We ran r2SCAN on Sc2HfRh2 in P-3m1 and found that its volume per atom is 20 Å³/atom.

We ran optPBE-vdW on HfMg in P4/nmm (on the lattice of HfCd) and found that its N(E) within ~0.2 eV of E_F is 0.631 states/eV per atom.